Calculated properties

When MnCu3Te2Se2 in Cmm2 is calculated with DFT-PBEsol, the enthalpy of formation is -0.16 eV per atom.
When Ag3Sn5 in Pmmm is calculated with DFT-HSE06 (remark: doubtful: it includes the strain energy of another functional's geometry), the enthalpy of formation is 0.13 eV per atom.
When Cd2Pt6Si in C2/m is calculated with PET-OMat-S (machine-learned potential), the enthalpy of formation is -0.37 eV per atom.
When CsAlTe2 in Immm is calculated with MACE-MPA-0 (machine-learned potential), the enthalpy of formation is -0.85 eV per atom.
When SnSbSe in Pnna is calculated with PET-OMat-S (machine-learned potential) (remark: doubtful: it includes the strain energy of another functional's geometry), the enthalpy of formation is -0.16 eV per atom.
We ran DFT-HSE06 on MgZrZn in P4/nmm and found that its enthalpy of formation is -0.13 eV per atom.
When Ni7Mg in Fm-3m is calculated with TM, the enthalpy of formation is 0.00 eV per atom.
We ran SevenNet-0 (machine-learned potential) on PdCu15 in P-6m2 and found that its enthalpy of formation is -0.02 eV per atom.